| formula | symmetry | case | functional | remark | result |
|---|---|---|---|---|---|
| AsP3 | R3m, rhombohedral | neutral P monovacancy (V_P) (site 3 of 3), arsenic-rich, 64 atoms/cell | rVV10 | doubtful | defect formation enthalpy ΔHf 1.10 eV |
| SrOsO3 | C2/m | (001) surface, 16.4 Å film | PBEsol | - | electron affinity (EA) 4.11 eV |
| CuZnF5 | C2/c, monoclinic | - | HSE06 | not the ground state | calculated maximum bandgap in the neighbourhood of the Fermi energy 3.311 eV; calculated HOMO-LUMO gap 2.236 eV; largest local magnetic moment (spin contribution) 1.332 μ_B |
| Ge3Si | Pmc21 | (010) surface, 20.6 Å film, hydrogen-capped | HSE06 | - | calculated direct gap Eg,dir 1.189 eV |
| Fe2PtB2 | P4/mbm, tetragonal | - | PBEsol | - | mean atomic volume 9.5 Å^3/atom |
| TiCo8 | I4/mmm, tetragonal | (100) facet, thickness t = 11.2 Å | PET-OMat-S (machine-learned potential) | - | surface energy 2.59 J m-2 |
| LiHoSe2 | R-3m, rhombohedral | - | HSE06 | - | largest local magnetic moment (spin contribution) 3.958 μ_B |
| AgAuSn8 | C222, orthorhombic | - | SCAN | doubtful: it includes the strain energy of another functional's geometry | formation energy 0.02 eV atom⁻¹ |
| BaNiGe | P4/nmm, tetragonal | - | PBEsol | - | elastic constant C33 22.72 GPa; elastic constant C44 7.47 GPa; VRH Poisson's ratio 0.250; polycrystalline longitudinal sound velocity 2.711 km/s; transverse wave speed cT in a polycrystalline solid 1.565 km/s; θD^el 173.0 K |
| V2Mo | Fd-3m, cubic | neutral Mo monovacancy (v_Mo), molybdenum-rich, 24 atoms/cell | r2SCAN | - | defect formation enthalpy ΔHf 5.50 eV |
| Zr2Ni2Ag | P4/mbm, tetragonal | - | r2SCAN | - | cell parameter a 7.112 Å; lattice parameter c 3.254 Å; volumetric mass density 8.226 g/cm3; mean NN distance 2.616 Å; mean nearest-neighbour (NN) distance of silver for a coordination number of 14 3.039 Å |
| ordered ScP0.25As0.25Sb0.5 | P2/m, monoclinic | Sn-for-As substitution (Sn_As), 1 in every 4 substituted | r2SCAN | - | cell parameter a 6.906 Å; lattice constant b 3.981 Å; lattice parameter c 6.995 Å; average of the 6 shortest interatomic distances from the doping site 2.855 Å; per-atom volume change ΔV/V0 1.499 % |